crystal; space group; theory; remark; density of states within about 0.2 eV of the Fermi level [states/eV per atom]
AgAl; #65; DFT-LDA; doubtful; 0.339